DFT results

Formula & System & Theory & Remark & Result \\
\hline
unsupported 6-cation-layer Hf0.5Zr0.5O2 (101) slab cleaved from the tetragonal P42/nmc phase & indexed on a 3.6 × 3.6 × 5.2 Å cell, Hf and Zr in alternate planes, bare, doped with 1 N for O and 1 F for O per 45 Å² cell, dopants in the second cation layer & one-shot HSE06 on r2SCAN+rVV10 orbitals and geometries & not checked against measurements; the doped film is only metastable & N doping energy relative to HF and NH3 as reactants and H2O as product 1.282 eV per N \\
vacuum-separated HfO2 (-111) slab containing 6 cation layers and constructed from the monoclinic structure (space group P21/c) & with 2 H2O taken up on each face, doped with 2 N for O and 1 O vacancy per 44 Å² cell, dopants in the second cation layer & r2SCAN+rVV10 & not checked against measurements & nitrogen doping energy ΔE for film + NH3 → doped film + H2O 3.350 eV per N \\